First-principles data

[PBE+D3(BJ)] BiSb3Se2Te4 (P1, no. 1), neutral antimony vacancy (site 2 of 3), simulation box of 30 atoms: average outward breathing displacement of the defect's nearest neighbours = -0.036 Å, maximum host-atom displacement Δr_max = 0.185 Å
[PBEsol] CsCl-type RuSi, neutral ruthenium vacancy, simulation box of 32 atoms: average outward breathing displacement of the defect's nearest neighbours = -0.113 Å, maximum host-atom displacement Δr_max = 0.113 Å
[PBE+D3(BJ)] trigonal Se, neutral lattice vacancy, simulation box of 27 atoms: average outward breathing displacement of the defect's nearest neighbours = -0.230 Å, maximum host-atom displacement Δr_max = 0.253 Å
[PBEsol] Al2GaInO6 (R3, no. 146), neutral indium on the gallium site, simulation box of 40 atoms: average outward breathing displacement of the defect's nearest neighbours = 0.105 Å, maximum host-atom displacement Δr_max = 0.166 Å
[PBE+D3(BJ)] Mo2S8TaW (Pmm2, no. 25), neutral sulfur on the molybdenum site (site 2 of 2), simulation box of 24 atoms: average outward breathing displacement of the defect's nearest neighbours = 0.037 Å, maximum host-atom displacement Δr_max = 0.056 Å
[r2SCAN+D3(BJ)] MoS2Se2W (Pm, no. 6), neutral sulfur vacancy (site 2 of 4), simulation box of 24 atoms: average outward breathing displacement of the defect's nearest neighbours = -0.048 Å, maximum host-atom displacement Δr_max = 0.075 Å
[r2SCAN] Al3In3P2Sb4 (P3m1, no. 156), neutral phosphorus vacancy (site 2 of 2), simulation box of 36 atoms: average outward breathing displacement of the defect's nearest neighbours = -0.291 Å, maximum host-atom displacement Δr_max = 0.618 Å
[r2SCAN] C3Hf5N2 (R-3m, no. 166), neutral carbon vacancy (site 2 of 2), simulation box of 30 atoms: average outward breathing displacement of the defect's nearest neighbours = 0.102 Å, maximum host-atom displacement Δr_max = 0.102 Å
[r2SCAN] In2GaAlAs4 (R3m), neutral In vacancy (site 1 of 2), 32-atom cell: average outward breathing displacement of the defect's nearest neighbours = -0.238 Å, maximum host-atom displacement Δr_max = 0.299 Å
[PBE] wurtzite ILi, neutral lithium vacancy, biaxial ε∥ = -1.2% on (0001), 36 atoms/cell: average outward breathing displacement of the defect's nearest neighbours = -0.004 Å, maximum host-atom displacement Δr_max = 0.054 Å
[PBEsol] Cl5K4Na (I4/m, no. 87), neutral potassium vacancy, simulation box of 30 atoms: average outward breathing displacement of the defect's nearest neighbours = 0.140 Å, maximum host-atom displacement Δr_max = 0.300 Å
[PBE+D3(BJ)] Mo3NbS8 (P-6m2, no. 187), neutral molybdenum vacancy (site 1 of 2), simulation box of 36 atoms: average outward breathing displacement of the defect's nearest neighbours = 0.061 Å, maximum host-atom displacement Δr_max = 0.113 Å
[PBE+D3(BJ)] ReS8Ta2W (Pmm2, no. 25), neutral tantalum vacancy (site 2 of 2), simulation box of 24 atoms: average outward breathing displacement of the defect's nearest neighbours = -0.053 Å, maximum host-atom displacement Δr_max = 0.079 Å
[r2SCAN] NiPtSi2Ti2 (Pmn2_1, no. 31), neutral platinum vacancy, simulation box of 24 atoms: average outward breathing displacement of the defect's nearest neighbours = -0.062 Å, maximum host-atom displacement Δr_max = 0.218 Å
[PBE] HfW4Zr (F-43m, no. 216), neutral hafnium vacancy, simulation box of 24 atoms: average outward breathing displacement of the defect's nearest neighbours = -0.003 Å, maximum host-atom displacement Δr_max = 0.021 Å
[PBEsol] CHf2N (R-3m, no. 166), neutral nitrogen vacancy, simulation box of 28 atoms: average outward breathing displacement of the defect's nearest neighbours = 0.057 Å, maximum host-atom displacement Δr_max = 0.060 Å
[PBEsol] Pd4Pt (R-3m, no. 166), neutral palladium vacancy (next to 12 Pd), simulation box of 35 atoms: average outward breathing displacement of the defect's nearest neighbours = -0.044 Å, maximum host-atom displacement Δr_max = 0.056 Å
[PBEsol] ClIn2PPd3 (R3m, no. 160), neutral indium on the chlorine site, simulation box of 28 atoms: average outward breathing displacement of the defect's nearest neighbours = -0.101 Å, maximum host-atom displacement Δr_max = 0.225 Å
[LDA] N2NbTa (Imm2, no. 44), neutral niobium vacancy, simulation box of 32 atoms: average outward breathing displacement of the defect's nearest neighbours = 0.098 Å, maximum host-atom displacement Δr_max = 0.137 Å
[PBEsol] C6Yb (P6_3/mmc, no. 194), neutral carbon vacancy, simulation box of 56 atoms: average outward breathing displacement of the defect's nearest neighbours = 0.066 Å, maximum host-atom displacement Δr_max = 1.057 Å
[PBEsol] Ga8PAs6Sb (Pmm2), neutral Sb-on-As antisite (site 2 of 3), 32-atom cell: average outward breathing displacement of the defect's nearest neighbours = 0.127 Å, maximum host-atom displacement Δr_max = 0.128 Å
[r2SCAN] ThO2 (Pnma), neutral Th vacancy, 24-atom cell: average outward breathing displacement of the defect's nearest neighbours = 0.181 Å, maximum host-atom displacement Δr_max = 0.480 Å
[PBEsol] MoP (P3m1, no. 156), neutral molybdenum on the phosphorus site, biaxial ε∥ = +2.4% on (0001), 36 atoms/cell: average outward breathing displacement of the defect's nearest neighbours = 0.116 Å, maximum host-atom displacement Δr_max = 0.288 Å
[PBE+D3(BJ)] SSe3SnTi (P3m1, no. 156), neutral selenium on the sulfur site, simulation box of 24 atoms: average outward breathing displacement of the defect's nearest neighbours = 0.037 Å, maximum host-atom displacement Δr_max = 0.058 Å